Crystal; Symmetry; Theory; Remark; Enthalpy of formation [eV per atom]; expt.
monoclinic Ti6C3N2; C2/m, no. 12; MS0; doubtful: it includes the strain energy of another functional's geometry; -1.28; -
monoclinic VSnS4; C2/m, no. 12; SevenNet-0 (machine-learned potential); doubtful: it includes the strain energy of another functional's geometry; -0.56; -
cubic TiRhCuSn; F-43m, no. 216; TM; doubtful: it includes the strain energy of another functional's geometry; -0.54; -
tetragonal Sc8Fe2InGa5; I4/mmm, no. 139; vdW-DF2; doubtful: it includes the strain energy of another functional's geometry; -0.36; -
monoclinic La2Ag2O5; C2/m, no. 12; SevenNet-0 (machine-learned potential); -; -1.95; -
trigonal Sr2PtIn6; P-3m1, no. 164; PBEsol; -; -0.45; -
Sr4Pt2Au; R-3m; PBEsol; -; -0.63; -
LaPS; Pnma; PBEsol; -; -1.71; -
orthorhombic Rh12Ti3Al; Fmm2, no. 42; PET-MAD-S 1.6 (machine-learned potential); -; -0.57; -
CaPt3PdB; P6/mmm; vdW-DF3-opt1; -; -0.66; -
hexagonal V4GaC3; P63/mmc, no. 194; SevenNet-l3i5 (machine-learned potential); -; -0.55; -
tetragonal MgSc2Au2; P4/mbm, no. 127; r2SCAN; -; -0.76; -
Sr8S2TeSe5; Immm; HSE06; -; -2.22; -
tetragonal Au2In3Sb; P-4m2, no. 115; r2SCAN; -; -0.21; -
rhombohedral Mg4Pd3Au; R-3m, no. 166; PBEsol; -; -0.67; -
cubic VCrFeSi; F-43m, no. 216; BLYP; doubtful: it includes the strain energy of another functional's geometry; -0.19; -
Al5GaSi6P6; Cm; LDA; doubtful: it includes the strain energy of another functional's geometry; -0.35; -
cubic HfZrRuRh; F-43m, no. 216; MACE-MPA-0 (machine-learned potential); -; -0.75; -
tetragonal Hf3TaFe4; P4/mmm, no. 123; r2SCAN; -; -0.10; -
ZnN6; C2; PBEsol; -; 0.32; ZnN6 (phase not stated): formation enthalpy 52 kcal/mol (298.15 K)
monoclinic NiSn6Bi; C2/m, no. 12; PBEsol; -; -0.01; -
tetragonal PtNi3Ge2; P4mm, no. 99; MS-PBEl; doubtful: it includes the strain energy of another functional's geometry; -0.36; -
tetragonal Rh2CoAl3; P4/mmm, no. 123; r2SCAN; -; -0.96; -
orthorhombic MnFe2Ni3; Amm2, no. 38; HSE06; doubtful: it includes the strain energy of another functional's geometry; -0.03; -
RhPtNiGa; F-43m; HSE06; doubtful: it includes the strain energy of another functional's geometry; -0.56; -
tetragonal Ta10W8CoRu; I4/mmm, no. 139; PBEsol; -; -0.13; -
orthorhombic CuAgCr2Sn2Se8; Imm2, no. 44; LDA; doubtful: it includes the strain energy of another functional's geometry; -0.30; -
ZrSnS4; P21; HSE06; -; -0.93; -
rhombohedral Ru3Ir3Co; R3m, no. 160; PBEsol; -; 0.02; -
Mn8Co10NiPd; I4/mmm; r2SCAN; -; -0.08; -
orthorhombic Si2CGe; Fmm2, no. 42; BEEF-vdW; doubtful: it includes the strain energy of another functional's geometry; 0.36; -
tetragonal yttrium dicarbide; I4/mmm, no. 139; HSE06; doubtful: it includes the strain energy of another functional's geometry; -0.30; formation enthalpy -0.3904 eV/atom (tetragonal, 298 K)